Calculated properties

Cd2Ge2As3P in No. 5 was studied in HSE06, where its computed smallest direct band-gap energy Eg,dir equals 0.82 eV.

Within r2SCAN+DMFT at 600 K with a fixed double counting, HfMnGe in No. 189 is found to have a smaller of the magnetic-ion shares of the valence and conduction band edge states in DMFT, taken as 0 when no gap exists or a wide band sets it of 0.00 %.

Mg2ZnTe3 in No. 36 was studied in G₀W₀@r2SCAN, where its computed direct–fundamental quasiparticle gap difference (G₀W₀, electron–hole interaction neglected) equals 0.00 eV.

Within PBEsol+DMFT at 600 K with a fixed double counting, Pr2Fe3CoGe4 in P-4m2 (remark: 4f levels left out) is found to have a smaller of the magnetic-ion shares of the valence and conduction band edge states in DMFT, taken as 0 when no gap exists or a wide band sets it of 0.00 %.

Within r2SCAN, the (111) CoNi surface in No. 227 is found to have a specific surface energy of 2.22 J/m2.

Within r2SCAN, the (103) Co2Al surface in No. 123 is found to have a specific surface energy of 2.26 J/m2.

Within r2SCAN, ScTiP in No. 129 (no spin) is found to have a theoretical density of 4.12 g/cm^3, an atomization energy per atom of 5.27 eV/atom and a DOS at the Fermi level of 0.988 per eV per atom.

Within r2SCAN, MgZr2H6 in No. 166 is found to have a reaction energy for H2 evolution of 0.95 eV per molecule and a first-step weight loss due to H2 release of 0.95 %.

Within r2SCAN, ilmenite-type zinc metatitanate is found to have a theoretical density of 5.20 g/cm^3, an E_hull (compound itself excluded from the hull) of 9 meV per atom and an atomization energy per atom of 5.59 eV/atom. In experiments on it, the density is 5.12 g/cm³ (298 K).

Within r2SCAN, Sr4Ac in R-3m is found to have a ΔEf of 0.02 eV/atom.

orthorhombic strontium hafnate in No. 62 was studied in r2SCAN, where its elastic shear modulus equals 97 GPa and its E-modulus equals 243 GPa. Measurements on it find a shear modulus of 87.9 GPa (orthorhombic perovskite, ceramic, 298 K, 91% dense, ultrasonic pulse-echo) and a Young's modulus of 194 GPa (perovskite).

Cu2InGaTe4 in I-4 was studied in r2SCAN, where its ΔEf equals -0.35 eV/atom.